Zr2TiSnS5Se3, 2D sheet; hybrid DFT (HSE06) (remark: doubtful: it includes the strain energy of another functional's geometry); ΔE_mix vs. isostructural 2D Zr2Sn2S5Se3 and 2D Zr2Ti2S5Se3: 8.563 meV atom⁻¹